Calculated properties

[GGA-PBE] TaWN2 (P3m1): N(E) within ~0.2 eV of EF = 0.776 states/eV per atom, mean Fermi velocity ⟨vF⟩ = 2.661 10⁵ m/s
[rev-vdW-DF2] AgBiOCl2 (Cmcm), two-dimensional crystal, 2-layer slab (remark: doubtful: the cells may differ in a second way, such as a distortion that only some of them made, so their differences needn't come from the stated change): electron affinity (EA) = 4.21 eV
[PBE+D3(BJ)] Pb2SnBr2I4 (P3m1), Te atom occupying a Br lattice site (Te_{Br}) (next to 3 Pb), on 1 of 8 sublattice sites: lattice parameter a = 4.463 Å, c lattice constant = 20.33 Å, mean distance between the dopant and its 3 nearest neighbours = 3.120 Å, volumetric strain based on volume per atom = -0.335 %
[PET-OMAD-S+D3(BJ) (machine-learned potential)] Zn6TeS2Se3 (C2): atomic volume = 21.4 Å^3/atom